DFT results

[DFT (r2SCAN)] ScGe2 (Cmcm), dilute P solute (remark: it replaces Ge; with a chemical potential of 0.0 eV for the replaced atom): heat of solution with respect to the pure elemental solute = -0.76 eV
[DFT (r2SCAN)] Hf3Al3N (Fd-3m), dilute Sn solute (remark: it replaces Al; with a chemical potential of -0.55 eV for the replaced atom): heat of solution with respect to the pure elemental solute = 0.48 eV
[DFT (r2SCAN)] NbVP (Pnma, #62), dilute limit of Ga doping (remark: it replaces P; with a chemical potential of -2.75 eV for the replaced atom): heat of solution with respect to the pure elemental solute = -1.10 eV
[DFT (r2SCAN)] ZrTe (P-6m2), dilute Al solute (remark: it replaces Te; with a chemical potential of -1.75 eV for the replaced atom): heat of solution with respect to the pure elemental solute = 1.02 eV